DFT results

Si: silicon with 4 C added, structure 9ecbe0 by PBEsol → total energy change from the initial state -5.67 eV
SiC: 4H-SiC with 2 C and 1 O added, and 1 Si removed, in charge state −1, structure c3d0d8 by PBEsol → total energy change from the initial state -0.10 eV